When the Au4IN (100) surface (space group No. 119) (t_film = 14.4 Å) is calculated with DFT (PBEsol), the density of states within about 0.2 eV of the Fermi energy is 0.173 states/eV per atom.